| formula | case | method | remark | result |
|---|---|---|---|---|
| C3H8NO2⁺ = C3H7NO2 + H⁺ in aqueous solution | ligand, in any protonation state: β-alaninate | PBE0-D3(BJ)/SMD//B3LYP-D4 with no outer waters and a literature proton hydration energy | the same calculation in ωB97M-V/SMD missed its lab check; the method's mean absolute error on like measurements is 3.8 log units | pKa value at 25 °C 5.4 |
| aqueous-phase conversion of [Ge(HO2)(OH)4]⁻ to [Ge(HO2)(OH)5]²⁻ that consumes H2O and liberates H⁺ | ligand, in any protonation state: peroxide | ωB97M-V/SMD//B3LYP-D4 with 12 explicit outer waters | this method missed its lab check; the method's mean absolute error on like measurements is 1.6 log units | pKa value at 25 °C 9.4; Δ_rG° at 25 °C 53.5 kJ/mol |
| [Ge(HO2)(OH)3(H2O)] = [Ge(HO2)(OH)4]⁻ + H⁺ in aqueous solution | ligand, in any protonation state: peroxide | LC-ωPBE-D3(BJ)/SMD//B3LYP-D4 with no outer waters and a literature proton hydration energy | the same calculation in ωB97M-V/SMD missed its lab check; the method's mean absolute error on like measurements is 4.1 log units | pKa value at 25 °C 4.9 |
| the aqueous equilibrium [Ru(HO2)(OH)3(H2O)2] ⇌ [Ru(HO2)(OH)4(H2O)]⁻ + H⁺ | ligand, in any protonation state: peroxide | PBE0-D3(BJ)/SMD//B3LYP-D4 with no outer waters and a literature proton hydration energy | the same calculation in ωB97M-V/SMD missed its lab check; the method's mean absolute error on like measurements is 4.1 log units | pKa value at 25 °C 7.8 |
| dissociation C5H9NO2 ⇌ C5H8NO2⁻ + H⁺ in water | ligand, in any protonation state: L-prolinate | LC-ωPBE-D3(BJ)/SMD//B3LYP-D4 with no outer waters and a literature proton hydration energy | the same calculation in ωB97M-V/SMD missed its lab check; the method's mean absolute error on like measurements is 3.8 log units | pKa value at 25 °C 14.2 |
| reaction [Ru(C2H3N3)(H2O)5]²⁺ ⇌ [Ru(C2H2N3)(H2O)5]⁺ + H⁺ in aqueous solution | ligand, in any protonation state: 1,2,4-triazole | PBE0-D3(BJ)/SMD//B3LYP-D4 with 12 explicit outer waters | the same calculation in ωB97M-V/SMD missed its lab check; the method's mean absolute error on like measurements is 2.2 log units | pKa value at 25 °C 3.7 |
| aqueous deprotonation step [CeF4(H2O)2]⁻ → [CeF4(OH)(H2O)]²⁻ + H⁺ | - | ωB97M-V/SMD//B3LYP-D4 with no outer waters and a literature proton hydration energy | this method missed its lab check; the method's mean absolute error on like measurements is 4.1 log units | pKa value at 25 °C 14.8; Δ_rG° at 25 °C 84.5 kJ/mol |
| the aqueous equilibrium [Sb(OH)2(H2O)2]⁺ ⇌ [Sb(OH)3] + H2O + H⁺ | - | r2SCAN-D4/SMD//B3LYP-D4 with no outer waters and a literature proton hydration energy | the same calculation in ωB97M-V/SMD missed its lab check; the method's mean absolute error on like measurements is 4.0 log units | pKa value at 25 °C -3.5 |
| dissociation C6H15NO3 ⇌ C6H14NO3⁻ + H⁺ in water | ligand, in any protonation state: triethanolamine | ωB97M-V/SMD//B3LYP-D4 with no outer waters and a literature proton hydration energy | this method missed its lab check; the method's mean absolute error on like measurements is 3.0 log units | pKa value at 25 °C 19.0; Δ_rG° at 25 °C 108.3 kJ/mol |
| the aqueous equilibrium [YF(H2O)7]²⁺ ⇌ [YF(OH)(H2O)6]⁺ + H⁺ | - | r2SCAN-D4/SMD//B3LYP-D4 with 12 explicit outer waters | the same calculation in ωB97M-V/SMD missed its lab check; the method's mean absolute error on like measurements is 2.6 log units | pKa value at 25 °C 4.7 |
| aqueous-phase conversion of [Si(C6H4O2)2(OH)]⁻ to [Si(C6H4O2)2(OH)2]²⁻ that consumes H2O and liberates H⁺ | ligand, in any protonation state: catecholate | PBE0-D3(BJ)/SMD//B3LYP-D4 with no outer waters and a literature proton hydration energy | the same calculation in ωB97M-V/SMD missed its lab check; the method's mean absolute error on like measurements is 4.1 log units | pKa value at 25 °C 16.8 |
| reaction [Pb(NH2OH)(H2O)5]²⁺ ⇌ [Pb(NH2OH)(OH)(H2O)4]⁺ + H⁺ in aqueous solution | ligand, in any protonation state: hydroxylamine | ωB97M-V/C-PCM//B3LYP-D4 with no outer waters and a literature proton hydration energy | the same calculation in ωB97M-V/SMD missed its lab check | pKa value at 25 °C 2.4 |
| acid dissociation [PbCl(H2O)3]⁺ ⇌ [PbCl(OH)(H2O)2] + H⁺ in water | - | ωB97M-V/SMD//B3LYP-D4 with 12 explicit outer waters | this method missed its lab check; the method's mean absolute error on like measurements is 1.6 log units | pKa value at 25 °C 9.4; Δ_rG° at 25 °C 53.7 kJ/mol |
| [BF2(OH)(H2O)] = [BF2(OH)2]⁻ + H⁺ in aqueous solution | - | ωB97M-V/C-PCM//B3LYP-D4 with no outer waters and a literature proton hydration energy | the same calculation in ωB97M-V/SMD missed its lab check | pKa value at 25 °C -2.2 |
| the aqueous equilibrium [Cu(C3H4N2)(H2O)2]⁺ ⇌ [Cu(C3H4N2)(OH)] + H2O + H⁺ | ligand, in any protonation state: imidazole | ωB97M-V/SMD//B3LYP-D4 with 12 explicit outer waters plus a DLPNO-CCSD(T) correction found without them | the same calculation in ωB97M-V/SMD missed its lab check; the method's mean absolute error on like measurements is 1.9 log units; a structure keeps a stray imaginary mode | pKa value at 25 °C 6.9 |
| acid dissociation [CoF2(H2O)4]⁺ ⇌ [CoF2(OH)(H2O)3] + H⁺ in water | - | LC-ωPBE-D3(BJ)/SMD//B3LYP-D4 with no outer waters and a literature proton hydration energy | the same calculation in ωB97M-V/SMD missed its lab check; the method's mean absolute error on like measurements is 4.1 log units; a closed shell was kept, though an open one is lower | pKa value at 25 °C 3.8 |
| reaction [Cr(HO2)(H2O)5]²⁺ ⇌ [Cr(HO2)(OH)(H2O)4]⁺ + H⁺ in aqueous solution | ligand, in any protonation state: peroxide | r2SCAN-D4/SMD//B3LYP-D4 with no outer waters and a literature proton hydration energy | the same calculation in ωB97M-V/SMD missed its lab check; the method's mean absolute error on like measurements is 4.0 log units | pKa value at 25 °C 0.4 |
| reaction [Cd(C2H3N3)(H2O)5]²⁺ ⇌ [Cd(C2H2N3)(H2O)5]⁺ + H⁺ in aqueous solution | ligand, in any protonation state: 1,2,4-triazole | ωB97M-V/SMD//B3LYP-D4 with 12 explicit outer waters plus a DLPNO-CCSD(T) correction found without them | the same calculation in ωB97M-V/SMD missed its lab check; the method's mean absolute error on like measurements is 1.9 log units | pKa value at 25 °C 7.2 |
| dissociation C6H5N3 ⇌ C6H4N3⁻ + H⁺ in water | ligand, in any protonation state: benzotriazole | r2SCAN-D4/SMD//B3LYP-D4 with 12 explicit outer waters | the method's mean absolute error on like measurements is 2.0 log units | pKa value at 25 °C 6.3 |
| the aqueous equilibrium [ReO2(O2)(OH)(H2O)] ⇌ [ReO3(O2)]⁻ + H2O + H⁺ | ligand, in any protonation state: peroxide | ωB97M-V/SMD//B3LYP-D4 with 12 explicit outer waters plus a DLPNO-CCSD(T) correction found without them | the same calculation in ωB97M-V/SMD missed its lab check; the method's mean absolute error on like measurements is 1.9 log units; a species may have a lower form; a species often fell apart among outer waters | pKa value at 25 °C -3.4 |
| dissociation of [Mn(NH3)3(H2O)3]²⁺ into [Mn(NH3)3(OH)(H2O)]⁺, H2O and H⁺ in water | - | PBE0-D3(BJ)/SMD//B3LYP-D4 with 12 explicit outer waters | the same calculation in ωB97M-V/SMD missed its lab check; the method's mean absolute error on like measurements is 2.2 log units | pKa value at 25 °C 7.4 |
| aqueous deprotonation step [TaF4(OH)2]⁻ → [TaOF4(OH)]²⁻ + H⁺ | - | ωB97M-V/SMD//B3LYP-D4 with no outer waters and a literature proton hydration energy | this method missed its lab check; the method's mean absolute error on like measurements is 4.1 log units | pKa value at 25 °C 8.7; Δ_rG° at 25 °C 49.5 kJ/mol |
| reaction [Ni(OH)(H2O)5]²⁺ ⇌ [Ni(OH)2(H2O)4]⁺ + H⁺ in aqueous solution | - | ωB97M-V/SMD//B3LYP-D4 with 12 explicit outer waters | this method missed its lab check; the method's mean absolute error on like measurements is 1.6 log units; a ligand is largely a radical, so the oxidation state is only formal | pKa value at 25 °C 4.5; Δ_rG° at 25 °C 25.5 kJ/mol |
| acid dissociation [Al(OH)2(H2O)3]⁺ ⇌ [Al(OH)3(H2O)2] + H⁺ in water | - | r2SCAN-D4/SMD//B3LYP-D4 with 12 explicit outer waters | the same calculation in ωB97M-V/SMD missed its lab check; the method's mean absolute error on like measurements is 2.6 log units | pKa value at 25 °C 4.5 |
| aqueous ionization of [Cu(H2PO4)(H2O)5]⁺ to [Cu(HPO4)(H2O)4] and H⁺ accompanied by H2O loss | ligand, in any protonation state: phosphate | LC-ωPBE-D3(BJ)/SMD//B3LYP-D4 with no outer waters and a literature proton hydration energy | the same calculation in ωB97M-V/SMD missed its lab check; the method's mean absolute error on like measurements is 4.1 log units | pKa value at 25 °C 2.5 |
| the aqueous equilibrium [CoCl3(H2O)3] ⇌ [CoCl3(OH)(H2O)2]⁻ + H⁺ | - | ωB97M-V/C-PCM//B3LYP-D4 with no outer waters and a literature proton hydration energy | the same calculation in ωB97M-V/SMD missed its lab check; a closed shell was kept, though an open one is lower | pKa value at 25 °C 3.6 |
| the aqueous equilibrium [VO(H3SiO4)(OH)(H2O)3]⁺ ⇌ [VO(H3SiO4)(OH)2] + 2 H2O + H⁺ | ligand, in any protonation state: silicate | ωB97M-V/SMD//B3LYP-D4 with 12 explicit outer waters | this method missed its lab check; the method's mean absolute error on like measurements is 1.6 log units | pKa value at 25 °C -4.6; Δ_rG° at 25 °C -26.4 kJ/mol |
| the aqueous equilibrium [RuO(OH)4] ⇌ [RuO3(OH)(H2O)]⁻ + H⁺ | - | ωB97M-V/C-PCM//B3LYP-D4 with no outer waters and a literature proton hydration energy | the same calculation in ωB97M-V/SMD missed its lab check | pKa value at 25 °C 10.1 |
| dissociation CH3N5 ⇌ CH2N5⁻ + H⁺ in water | ligand, in any protonation state: 5-aminotetrazolate | ωB97M-V/SMD//B3LYP-D4 with no outer waters and a literature proton hydration energy | this method missed its lab check; the method's mean absolute error on like measurements is 3.0 log units | pKa value at 25 °C 7.3; Δ_rG° at 25 °C 41.5 kJ/mol |
| the aqueous equilibrium [ZrF3(OH)(H2O)4] ⇌ [ZrF3(OH)2(H2O)]⁻ + 2 H2O + H⁺ | - | ωB97M-V/SMD//B3LYP-D4 with 12 explicit outer waters plus a DLPNO-CCSD(T) correction found without them | the same calculation in ωB97M-V/SMD missed its lab check; the method's mean absolute error on like measurements is 1.9 log units | pKa value at 25 °C 4.5 |
| dissociation of [Ce(C2HO4)(H2O)7]²⁺ into [Ce(C2O4)(H2O)6]⁺, H2O and H⁺ in water | ligand, in any protonation state: oxalate | ωB97M-V/C-PCM//B3LYP-D4 with no outer waters and a literature proton hydration energy | the same calculation in ωB97M-V/SMD missed its lab check | pKa value at 25 °C -1.6 |
| aqueous deprotonation step [TaF2(OH)4]⁻ → [TaOF2(OH)3]²⁻ + H⁺ | - | ωB97M-V/SMD//B3LYP-D4 with 12 explicit outer waters plus a DLPNO-CCSD(T) correction found without them | the same calculation in ωB97M-V/SMD missed its lab check; the method's mean absolute error on like measurements is 1.9 log units | pKa value at 25 °C 4.1 |